Ir(111) with a quarter monolayer of O adsorbed at fcc hollows in a (2×2) pattern, C atom (in C4F5; bonded to F and C, and to O of the surface) of reacted hexafluorobutadiene (split into F (on Ir) and C4F5 (on Ir and O)), surface coverage 0.98 nm⁻² | r²SCAN ΔSCF on r²SCAN+rVV10 geometries (remark: its lab check passed, but had no case like this; other products may be lower) | core-level C 1s binding energy (from the Fermi level, calibrated to one measured line): 287.81 eV
amorphous SiO2 bearing 4.1 OH groups per square nanometer, C atom (in a molecule with no bond to the surface; bonded to H, 2 C and Hf; one of 10 alike) of intact adsorbed HfCp2Me2, surface coverage 0.69 nm⁻² | HSE06 ΔSCF on r²SCAN+rVV10 geometries (remark: its lab check passed, but had no case like this; one small patch, and a learned potential made the glass; the surface is metastable, as it has a lower form) | core-level C 1s binding energy (from the vacuum level of the adsorbate-free surface, calibrated to one measured line): 289.86 eV
amorphous Si3N4 with NH2 and NH surface densities of 4.3 and 4.3 nm⁻², respectively, C atom (bonded to 3 H and N; one of 8 alike) of intact adsorbed Mo(NMe2)4, surface coverage 0.86 nm⁻² | PBEsol ΔSCF on r²SCAN+rVV10 geometries (remark: its lab check passed, but had no case like this; one small patch, and a learned potential made the glass; the surface is metastable, as it has a lower form; partly dissociated, with a bond stretched by over 18%; a bond of the surface opens) | core-level C 1s binding energy (from the vacuum level of the adsorbate-free surface, calibrated to one measured line): 289.85 eV
bare Co(0001), C atom (bonded to 2 H, O and C) of intact adsorbed EtOH, coverage 1.19 per nm² | PBEsol ΔSCF on r²SCAN+rVV10 geometries | core-level C 1s binding energy (from the Fermi level, calibrated to one measured line): 286.42 eV
p(2×1)-O/Mo(110) (0.5 ML, threefold hollow), C atom (in C5H7O2; bonded to O and 2 C; one of 2 alike) of reacted acetylacetone (enol) (split into C5H7O2 (on Mo) and H (on Mo)), surface coverage 0.89 nm⁻² | r²SCAN ΔSCF on r²SCAN+rVV10 geometries (remark: its lab check passed, but had no case like this; other products may be lower) | core-level C 1s binding energy (from the Fermi level, calibrated to one measured line): 285.41 eV
Ru(0001)-(2×2) with 0.25 ML of O in hcp sites, C atom (bonded to 2 N, and to O of the surface) of intact adsorbed 1,3-dimethylimidazol-2-ylidene, surface coverage 0.99 nm⁻² | RPBE ΔSCF on r²SCAN+rVV10 geometries (remark: its lab check passed, but had no case like this; a bond of the surface opens) | core-level C 1s binding energy (from the Fermi level, calibrated to one measured line): 287.66 eV
Si(100)-(2×1) with every dimer capped by one OH and one H, the OH groups aligned on one side of the row, C atom (in C7H6O; bonded to H, O and C, and to Si of the surface) of reacted benzaldehyde (inserted into a surface Si-Si bond), surface coverage 0.85 nm⁻² | r²SCAN ΔSCF on r²SCAN+rVV10 geometries (remark: its lab check passed, but had no case like this; other products may be lower) | core-level C 1s binding energy (from the vacuum level of the adsorbate-free surface, calibrated to one measured line): 290.17 eV
amorphous HfO2 bearing 6.7 OH groups per square nanometer, C atom (bonded to H, C and N; 1.1 Å below the adsorbate-free surface's top heavy atom) of intact adsorbed imidazole, surface coverage 0.84 nm⁻² | r²SCAN ΔSCF on r²SCAN+rVV10 geometries (remark: its lab check passed, but had no case like this; one small patch, and a learned potential made the glass) | core-level C 1s binding energy (from the vacuum level of the adsorbate-free surface, calibrated to one measured line): 290.15 eV
uncovered (110) face of tungsten, C atom (in C8H22MoN4; bonded to 3 H and N; one of 5 alike) of reacted Mo(NMe2)4 (split into C8H22MoN4 (on W) and 2 × H (on W)), surface coverage 0.88 nm⁻² | PBEsol ΔSCF on r²SCAN+rVV10 geometries (remark: its lab check passed, but had no case like this; other products may be lower) | core-level C 1s binding energy (from the Fermi level, calibrated to one measured line): 285.14 eV
bare C54-TiSi2(001), C atom (bonded to H and 2 C) of intact adsorbed pyrrole, coverage 0.64 per nm² | PBEsol ΔSCF on r²SCAN+rVV10 geometries (remark: its lab check passed, but had no case like this; the thin slab distorts; the surface is metastable, as it has a lower form) | core-level C 1s binding energy (from the Fermi level, calibrated to one measured line): 284.60 eV
pristine (0001) facet of α-phase Al2O3, C atom (bonded to 3 H and C) of intact adsorbed EtSH, surface coverage 0.73 nm⁻² | HSE06 ΔSCF on r²SCAN+rVV10 geometries (remark: its lab check passed, but had no case like this) | core-level C 1s binding energy (from the vacuum level of the adsorbate-free surface, calibrated to one measured line): 290.57 eV
pristine (010) facet of Pnma NiSi (smallest lattice constant b), C atom (bonded to 2 H, C and Al; one of 2 alike) of intact adsorbed AlEt3, surface coverage 0.89 nm⁻² | RPBE ΔSCF on r²SCAN+rVV10 geometries (remark: its lab check passed, but had no case like this; the thin slab distorts; the surface is metastable, as it has a lower form; at best metastable, as a reacted form is lower) | core-level C 1s binding energy (from the Fermi level, calibrated to one measured line): 283.13 eV
bare Rh(111), C atom (in CO; bonded to O, and to 3 Rh of the surface) of the adsorbed product of the step CoCp(CO)2 → Co(C5H5)(CO)* + CO*, coverage 1.01 per nm² | RPBE ΔSCF on r²SCAN+rVV10 geometries (remark: its lab check passed, but had no case like this; the product may have lower forms) | core-level C 1s binding energy (from the Fermi level, calibrated to one measured line): 285.24 eV
clean RuAl(110), C atom (in C12H13Ru; bonded to H, 2 C and Ru; one of 5 alike) of reacted (benzene)(1,3-cyclohexadiene)ruthenium (split into C12H13Ru (on Al and Ru) and H (on Ru)), surface coverage 1.00 nm⁻² | RPBE ΔSCF on r²SCAN+rVV10 geometries (remark: its lab check passed, but had no case like this; other products may be lower) | core-level C 1s binding energy (from the Fermi level, calibrated to one measured line): 284.22 eV
OH-terminated m-ZrO2(-111) (4.5 bridging OH nm⁻²), C atom (bonded to 3 H and C) of intact adsorbed EtOH, surface coverage 0.75 nm⁻² | HSE06 ΔSCF on r²SCAN+rVV10 geometries (remark: its lab check passed, but had no case like this; a bond of the surface opens) | core-level C 1s binding energy (from the vacuum level of the adsorbate-free surface, calibrated to one measured line): 290.11 eV
bare a-InGaZnO4, C atom (in C6H16NSi; bonded to 3 H and C; one of 4 alike) of reacted SiH3(NiPr2) (split into C6H16NSi (on Ga and O) and H (on Zn)), surface coverage 0.86 nm⁻² | HSE06 ΔSCF on r²SCAN+rVV10 geometries (remark: its lab check passed, but had no case like this; one small patch, and a learned potential made the glass; other products may be lower) | core-level C 1s binding energy (from the vacuum level of the adsorbate-free surface, calibrated to one measured line): 290.82 eV
bare NiAl(110), C atom (bonded to 3 F and C; one of 2 alike) of intact adsorbed hexafluoroacetylacetone (enol), coverage 1.08 per nm² | PBEsol ΔSCF on r²SCAN+rVV10 geometries (remark: its lab check passed, but had no case like this) | core-level C 1s binding energy (from the Fermi level, calibrated to one measured line): 291.39 eV
uncovered (111) face of copper, C atom (in C3H7Cl2Si; bonded to 2 H, C and Si) of reacted Si(nPr)Cl3 (split into C3H7Cl2Si (on Cu) and Cl (on Cu)), surface coverage 1.14 nm⁻² | PBEsol ΔSCF on r²SCAN+rVV10 geometries (remark: its lab check passed, but had no case like this; other products may be lower) | core-level C 1s binding energy (from the Fermi level, calibrated to one measured line): 283.91 eV
clean Ge(100)-p(2×2) surface with asymmetric dimers, C atom (in C2H6N; bonded to 3 H and N; one of 2 alike) of the adsorbed product of the step Hf(NMe2)4 → Hf(NMe2)3* + NMe2*, surface coverage 0.78 nm⁻² | PBEsol ΔSCF on r²SCAN+rVV10 geometries (remark: its lab check passed, but had no case like this; the product may have lower forms) | core-level C 1s binding energy (from the vacuum level of the adsorbate-free surface, calibrated to one measured line): 289.94 eV